According to GGA-PBEsol, Nb substituting for Sn in ZnSnSb2 (I-42d) (1 in 8) (remark: doubtful: the moment doesn't fit the electron count, so bands are partly filled on this k-mesh) has a net μ_spin per cell of 0.750 Bohr magnetons and a largest local spin magnetic moment μ_spin of 0.480 Bohr magnetons.

According to DFT-LDA, Ir substituting for Ti in geikielite (MgTiO3) (R-3) (1 in 8) has a net μ_spin per cell of 1 Bohr magnetons and a largest local spin magnetic moment μ_spin of 0.438 Bohr magnetons.

According to r²SCAN, Si incorporated on the O sublattice (Si_O) in AgNCO (Cmcm) (x_Si = 12.5%) has a net μ_spin per cell of 2 Bohr magnetons and a largest local spin magnetic moment μ_spin of 0.168 Bohr magnetons.

At the r2SCAN+D3(BJ) level, Au incorporated on the Mg sublattice (Au_Mg) (site 2 of 2) in Mg3Zn5O8 (Fmm2) (1 of 6 replaced) shows a net μ_spin per cell of 1 Bohr magnetons and a largest local spin magnetic moment μ_spin of 0.453 Bohr magnetons.

According to GGA-PBEsol, Bi incorporated on the Sb sublattice (Bi_Sb) in U3Pd3Sb4 (I-43d) (1 of 16 replaced) has a net μ_spin per cell of 24 Bohr magnetons and a largest local spin magnetic moment μ_spin of 1.934 Bohr magnetons.

At the HISS level, Co incorporated on the vanadium sublattice (Co_V) (12-fold site) in LaVOSe2 (C2/m) (1 of 6 replaced) shows a net μ_spin per cell of 12.5 Bohr magnetons and a largest local spin magnetic moment μ_spin of 2.643 Bohr magnetons.

According to PBEsol+D3(BJ), neutral antisite Ga on the As sublattice (Ga_As) in Ga4NP2As (P-4m2) (32-atom supercell) (remark: doubtful: the moment doesn't fit the electron count, so bands are partly filled on this k-mesh) has a net μ_spin per cell of 0.607 Bohr magnetons and a largest local spin magnetic moment μ_spin of 0.131 Bohr magnetons.

At the SCAN+rVV10 level, a neutral As vacancy defect (v_As) (site 2 of 5) in Ga6Al2P3As5 (Pm) (32-atom supercell) (remark: doubtful) shows a net μ_spin per cell of 0.481 Bohr magnetons and a largest local spin magnetic moment μ_spin of 0.099 Bohr magnetons.

According to r2SCAN+rVV10, the neutral H interstitial (H_i) in Mn2Ga2S5 (P-3m1) (36-atom supercell) (remark: not the ground state) has a net μ_spin per cell of 39 Bohr magnetons and a largest local spin magnetic moment μ_spin of 4.436 Bohr magnetons.

According to GGA-PBEsol, Ga incorporated on the Fe sublattice (Ga_Fe) in L10 FePt (1 of 16 replaced) (remark: doubtful) has a net μ_spin per cell of 48.63 Bohr magnetons.

According to r2SCAN+D3(BJ), Au incorporated on the Cd sublattice (Au_Cd) (next to 3 O) in Cd3O2S (Cc) (1 of 18 replaced) has a net μ_spin per cell of 1 Bohr magnetons and a largest local spin magnetic moment μ_spin of 0.292 Bohr magnetons.

According to GGA-PBEsol, Au incorporated on the Mo sublattice (Au_Mo) in wolframite-type NiMoO4 (1 of 4 replaced) (remark: not the ground state) has a net μ_spin per cell of 6.959 Bohr magnetons and a largest local spin magnetic moment μ_spin of 1.421 Bohr magnetons.